crystal & symmetry & system & theory & remark & fraction of the ballistic conductance carried by surface states (more than 75% of their weight within 5 Å of the surface) [%] \\
\hline
Al3Hf & I4/mmm & free-standing 2.96 nm thick (101) film, D022 structure, 33 atomic layers, both faces Al-terminated and cut 0.90 Å above the next Al layer, 300 K, current along [010], by projection on atomic spheres & DFT-r2SCAN & partly reconstructed from the ideal cut & 1 \\